Simulation summary

We ran DD-RSH-CAM on interstitial W in AlSb (space group F-43m) (remark: this charge state isn't settled) and found that its d_NN(W–Al) at q = +2 is 2.67 Å and its d_NN(W–Al) at q = +1 is 2.63 Å. We ran r2SCAN+rVV10 on W_{i} in Al1 As4 In3 (space group P-43m) (an ordered alloy) and found that its d_NN(W–Al) at q = +3 is 2.75 Å, its d_NN(W–As) at q = +1 is 2.52 Å and its d_NN(W–Al) at q = 0 is 2.58 Å.